Calculated properties

CuAu-ordered Al₀.₅Ga₀.₅As [P-4m2], +0.5% [100] uniaxial strain by LDA => volume per atom 22.2 Å³/atom
CdSnAs₂ (cadmium tin arsenide) [P3m1], P = 3 GPa by GGA-PBE => volume per atom 28.1 Å³/atom